Simulation summary

DFT-PBEsol gives Na₃NbO₈ (sodium niobium oxide) [I4̄2m, no. 121] a cell volume per atom of 12.4 Å³ per atom.
PBE0@PBE predicts that K₄HgP₂ (potassium mercury phosphide) [R3̄m, no. 166] has a calculated smallest direct gap of 2.413 eV.
optB88-vdW gives TiCrC [P3m1] a cell volume per atom of 11.2 Å³ per atom.
SCAN predicts that HgCd₅Te₆ (mercury cadmium telluride) [Cm, no. 8] has a calculated bandgap of 0.56 eV.